CoMo<sub>4</sub>Nb<sub>5</sub> (space group P4/mmm, no. 123) was studied in MS2, where its density of states within about 0.2 eV of the Fermi level equals 0.718 states/eV per atom.

Within r2SCAN, Co<sub>2</sub>La<sub>2</sub>NiPt (space group Imm2, no. 44) is found to have a volume of 20.4 Å³ per atom.

FeO<sub>6</sub>Sb<sub>2</sub>Sr (space group R3, no. 146) (using the CaFeSb<sub>2</sub>O<sub>6</sub> cell parameters) was studied in PBEsol+DMFT, where its largest lasting moment of a d shell in the paramagnet equals 3.843 μB and its largest instantaneous moment of a d shell equals 3.868 μB.

Within TASK, In5Ga2AsSb6 (space group R3m) is found to have a calculated band gap of 0.00 eV.

AlKSe<sub>2</sub> (space group I4/mcm, no. 140) was studied in PET-MAD-S 1.6 (machine-learned potential), where its elastic constant C44 equals 17.12 GPa, its Poisson's ratio (Hill average) equals 0.218, its longitudinal speed of sound in a polycrystal equals 3.878 km/s, its transverse speed of sound in a polycrystal equals 2.329 km/s and its elastic Debye temperature equals 258.4 K.

Within HSE06, O<sub>3</sub>SrTa (space group Pm-3m, no. 221) (using the SrVO<sub>3</sub> cell parameters) is found to have a calculated band gap of 0.00 eV.

Within GAM, K5PtAuO2 (space group P4/mmm) (remark: doubtful: the gap is so narrow that the bands may be crossed or inverted) is found to have a calculated smallest direct gap of 0.088 eV.

Mg<sub>2</sub>TiO<sub>4</sub> (dimagnesium titanate) (space group P-3m1, no. 164) (using the Mg<sub>2</sub>SiO<sub>4</sub> cell parameters) was studied in BLYP (remark: doubtful), where its mean electron effective mass equals 0.87 electron masses.

Within rSCAN, Al<sub>8</sub>Hg (space group I4/mmm, no. 139) (remark: doubtful) is found to have a density of states within about 0.2 eV of the Fermi level of 0.298 states/eV per atom.

Within LDA, HfK<sub>2</sub>Se<sub>4</sub>Sn (space group Imma, no. 74) is found to have a hole mass (harmonic mean over directions) of 0.263 m_e.

Within PBEsol, WC (tungsten monocarbide) (space group P2<sub>1</sub>3, no. 198) is found to have a density of states within about 0.2 eV of the Fermi level of 0.454 states/eV per atom and an energy relative to the P4/nmm structure of 506.5 meV/atom.

Within vdW-DF3-opt2, Bi<sub>2</sub>InLaO<sub>6</sub> (space group R3, no. 146) is found to have a calculated band gap of 2.89 eV.

In<sub>2</sub>S<sub>3</sub>Sn<sub>3</sub>Te<sub>3</sub> (space group R3m, no. 160) (using the In<sub>2</sub>Ge<sub>3</sub>S<sub>3</sub>Te<sub>3</sub> cell parameters) was studied in MS1, where its density of states within about 0.4 eV of the Fermi level equals 0.289 states/eV per atom.

Experimentally, GeSb2Te4 (R-3m) has a = 4.24, c = 41.125 Å (stable, layered) and a density of 6.467 g/cm³ (stable, layered, calculated from lattice parameters). GeSb<sub>2</sub>Te<sub>4</sub> (GST-124) (space group R-3m, no. 166) was studied in r2SCAN, where its lattice constant a equals 4.295 Å, its lattice constant c equals 39.25 Å, its density equals 6.567 g/cm³, its mean distance to the nearest neighbour equals 3.005 Å, its shortest distance from Sb to its first shell of neighbours equals 3.035 Å and its longest distance from Sb to its first shell of neighbours equals 3.156 Å.

Within PBEsol, AgAuLa<sub>2</sub>O<sub>4</sub> (space group P-1, no. 2) (uniaxially strained by -1% along [010]) is found to have a calculated smallest direct gap of 1.616 eV.

Within SCAN+rVV10, Mn<sub>2</sub>O<sub>3</sub> (dimanganese trioxide) (space group R-3, no. 148) (-3% isotropic strain within the (0001) plane) is found to have a net magnetic moment of 1.60 μB per atom.